With r2SCAN+rVV10, we obtain for the etch step Cl2(g) → Cl (on the site's neighbour Si) + Cl (on the site's own Si), with the surface's Si-Si parted (the first reaction of Cl2 near the Si-Si back bond of (*O)(*Si)(*SiCl)SiCl; O inserted in one of its back bonds) on Si(100)-(2×1), with one Cl on each dimer atom (1.18 nm² cell) (remark: its k-points omit Γ, so the gap may be too wide) a slab valence band maximum (VBM) including surface states, relative to vacuum, before reaction of -6.27 eV and a lowest unoccupied level of the slab relative to the vacuum level before reaction of -4.56 eV.
With r2SCAN+rVV10, we obtain for the etch step HCl(g) → Cl (on 2 La) + H (on 1 OH) (HCl splitting its H-Cl bond, starting over La and O) on hydroxylated hexagonal La2O3(0001), with 10.0 OH per nm² (in-plane cell area of 1.20 nm²) (remark: the surface has many forms, and lower ones may exist; the surface is metastable, as it has a lower form) a slab valence band maximum (VBM) including surface states, relative to vacuum, before reaction of -4.61 eV, a lowest unoccupied level of the slab relative to the vacuum level before reaction of -0.85 eV and a dipole change Δμ per cell along the outward surface normal (adsorbed-product state minus starting surface) of -0.57 e Å.
Calculations on the etch step *AsH + HCl(g) → Cl (on 1 In) + *AsH-H (HCl splitting its H-Cl bond; once the site has reacted with 1 HCl) on clean In0.5Ga0.5As(110) surface (in-plane cell area of 1.46 nm²) with r2SCAN+rVV10 (remark: its k-points omit Γ, so the gap may be too wide; the alloy is an ordered stand-in) yield a slab valence band maximum (VBM) including surface states, relative to vacuum, before reaction of -5.68 eV and a lowest unoccupied level of the slab relative to the vacuum level before reaction of -4.03 eV.
Calculations on the etch step (*O)SiCl3 + HF(g) → *OH + SiCl3F(g) (HF breaking the last Si-O back bond; once the site has reacted with 2 HCl) on α-cristobalite SiO2(101) slab terminated by 4.9 single Si–OH groups per nm² of surface (in-plane cell area of 1.63 nm²) with r2SCAN+rVV10 yield a slab valence band maximum (VBM) including surface states, relative to vacuum, before reaction of -8.18 eV, a lowest unoccupied level of the slab relative to the vacuum level before reaction of -1.56 eV, a highest occupied orbital energy ε_HOMO of the slab relative to E_vac (post-step, any volatile product removed) of -8.21 eV and a lowest unoccupied eigenvalue of the reacted slab, referenced to the vacuum level, with no gas-phase products present of -1.53 eV.
Calculations on the etch step (*N)2(*NH)SiH + HF(g) + HF(g) → (*N)2(*NH)SiF + HF(g) + H2(g) (HF replacing H, with a second HF as the proton's relay) on β-Si3N4(0001) with 6.0 Si-H and 6.0 NH per nm² (in-plane cell area of 1.50 nm²) with r2SCAN+rVV10 yield a highest occupied orbital energy ε_HOMO of the slab relative to E_vac (post-step, any volatile product removed) of -5.27 eV, a lowest unoccupied eigenvalue of the reacted slab, referenced to the vacuum level, with no gas-phase products present of -0.74 eV and a change in outward dipole moment per cell after the reaction step and removal of any gaseous product, relative to the surface before the step of -0.10 e Å.
Calculations on the reaction AsH3(g) + CH3* → AsH2* + CH4(g) (exchange with a surface group; the molecule's H atom bonds to the surface group's C atom, and the rest of the molecule stays on the surface) at a surface Ga atom on otherwise bare GaP(110) surface (with H bound to one P next to the site, in a cell of 1.25 nm²) with r2SCAN+rVV10 (remark: its k-points omit Γ, so the gap may be too wide) yield a highest occupied orbital energy E_HOMO of the unreacted slab (vacuum level at zero) of -5.62 eV, a slab LUMO energy relative to vacuum before the reaction step of -3.71 eV and a position of the slab's highest filled level on the vacuum scale following the reaction and release of any volatile product of -5.74 eV.
Calculations on the reaction O-AlEt2* + H2O → O-AlEt(OH)* + C2H6 (co-reactant's ligand exchange; following O-H* + AlEt3 → O-AlEt2* + C2H6; the grafted Al is bonded to two O of the surface) on hydroxylated monoclinic HfO2 (001) with a bridging OH density of 7.6 nm⁻² (simulation cell of area 1.06 nm²) with r2SCAN+rVV10 yield a highest occupied orbital energy E_HOMO of the unreacted slab (vacuum level at zero) of -5.78 eV, a slab LUMO energy relative to vacuum before the reaction step of -2.54 eV and an out-of-plane dipole moment change per cell from the starting surface to the transition state (outward positive) of 0.44 e Å.
Calculations on the etch step *YF3 + *O + HF(g) + HF(g) → *YF3-F + *O-H + HF(g) (HF splitting its H-F bond over YF3 and O, with a second HF as the proton's relay) on fluorinated bixbyite Y2O3(111) at 9.3 F/nm² (in-plane cell area of 1.94 nm²) with r2SCAN+rVV10 (remark: one edge is a state of the slab's back; the surface has many forms, and lower ones may exist) yield a slab valence band maximum (VBM) including surface states, relative to vacuum, before reaction of -5.62 eV, a lowest unoccupied level of the slab relative to the vacuum level before reaction of -2.05 eV, a highest occupied orbital energy ε_HOMO of the slab relative to E_vac (post-step, any volatile product removed) of -5.79 eV and a lowest unoccupied eigenvalue of the reacted slab, referenced to the vacuum level, with no gas-phase products present of -2.21 eV.
Calculations on the etch step (*Ge)2(*GeH)Ge(OH) + HF(g) → (*Ge)2GeF(OH) + *GeH2 (HF breaking the Ge-Ge dimer bond) on Ge(100)-2×1 with each dimer capped by one OH and one H and all OH aligned along one side of the row (the Ge whose 2.51 Å bond is severed, initially bonded to O (1.80 Å) and Ge (2.44, 2.45, 2.51 Å), simulation cell of 1.28 nm²) with r2SCAN+rVV10 (remark: its k-points omit Γ, so the gap may be too wide) yield a slab valence band maximum (VBM) including surface states, relative to vacuum, before reaction of -5.08 eV and a lowest unoccupied level of the slab relative to the vacuum level before reaction of -3.68 eV.
With r2SCAN+rVV10, we obtain for the etch step (*NH)(*O)SiF2 + HF(g) + H2O(g) → (*NH)SiF3 + *OH + H2O(g) (HF breaking the Si-O back bond, with H2O as the proton's relay; once the site has reacted with 1 HF) on amorphous Si2N2O surface with 1.7 NH2/nm², 3.4 OH/nm² and 3.4 NH/nm² (Si site (starting bonds F 1.58, F 1.60, O 1.62, N 1.68 Å) whose 1.62 Å bond is broken, cell area 1.18 nm²) (remark: its edge-sharing tetrahedra may be unusually reactive; one patch of a glass that a learned potential made; one site of one small amorphous model; the surface is metastable, as it has a lower form) a highest occupied orbital energy ε_HOMO of the slab relative to E_vac (post-step, any volatile product removed) of -6.08 eV, a lowest unoccupied eigenvalue of the reacted slab, referenced to the vacuum level, with no gas-phase products present of -1.66 eV and a change in outward dipole moment per cell after the reaction step and removal of any gaseous product, relative to the surface before the step of -0.36 e Å.
With r2SCAN+rVV10, we obtain for the reaction O-BCl2* + H2O → O-BCl(OH)* + HCl (co-reactant's ligand exchange; following O-H* + BCl3 → O-BCl2* + HCl; the grafted B is bonded to one O of the surface) on hydroxylated α-Al2O3 (0001) with a bridging OH density of 15.3 nm⁻² (simulation cell of area 1.37 nm²) a highest occupied orbital energy E_HOMO of the unreacted slab (vacuum level at zero) of -6.19 eV, a slab LUMO energy relative to vacuum before the reaction step of -0.96 eV, a position of the slab's highest filled level on the vacuum scale following the reaction and release of any volatile product of -6.35 eV and a vacuum-aligned lowest empty level of the slab after reaction and purge of any gaseous product of -1.06 eV.
With r2SCAN+rVV10, we obtain for the reaction In(CH3)2* + H* → InCH3* + CH4(g) (elimination from an adsorbed fragment; the group's CH3 leaves with the other site's H) at two bonded surface atoms (Al-H and N-In(CH3)2) on otherwise clean AlN(10-10) (1.23 nm² cell) (remark: its k-points omit Γ, so the gap may be too wide; the surface rearranged as it relaxed) a highest occupied orbital energy E_HOMO of the unreacted slab (vacuum level at zero) of -5.80 eV and a slab LUMO energy relative to vacuum before the reaction step of -2.47 eV.